DFT results

| Crystal | System | Method | Remark | E(adsorbed products) − E(separated reactants) [eV] |
|---|---|---|---|---|
| NH<sub>2</sub>/NH-terminated amorphous Si<sub>3</sub>N<sub>4</sub> (4.3 NH<sub>2</sub>/nm², 4.3 NH/nm²) | reaction Ru(tmm)(CO)3 → RuC7H6O3(NH2)* (in which the surface's Si-N bond parts, with what it took from the surface in brackets; Ru(tmm)(CO)3 = tricarbonyl(trimethylenemethane)ruthenium), 1.16 nm² cell | ωB97M-V//r²SCAN+rVV10 | not checked against measurements; its edge-sharing tetrahedra may be unusually reactive; one patch of a glass that a learned potential made; the slab has a lower form | -0.58 |